| Formula | Case | Method | Remark | Work function Φ [eV] | Work function change relative to the unmodified surface [eV] |
|---|---|---|---|---|---|
| O-adsorbed NiSi(010) (14.2 atoms/nm² on the bare surface, Pnma setting with b shortest) | lateral cell area of 1.13 nm² | rev-vdW-DF2//r2SCAN+rVV10 | a rebuilt layer, which a real surface needn't reach; the starting surface has a lower form | 5.67 | 0.80 |